r2SCAN predicts that Ca₂Ru₂Si₂C (space group No. 12) has an interband ε2 at 0.5 eV of 19, an interband ε2 at 0.75 eV of 21, an interband ε2 at 1 eV of 21, an interband ε2 at 1.25 eV of 16, an interband ε2 at 1.5 eV of 16 and an interband ε2 at 2 eV of 13.